We ran DFT-r2SCAN on a Si substitutional on C (next to 5 Nb and 1 Ti) in monoclinic TiNb2WC2 (Pm) (1 in 8) and found that its ΔE_sub is 3.50 eV. We ran DFT-r2SCAN on a (11-20)-oriented rhombohedral Mn2Fe4Co surface (R3m) (3.6 Å film) and found that its maximum site-projected spin moment is 4.111 μB.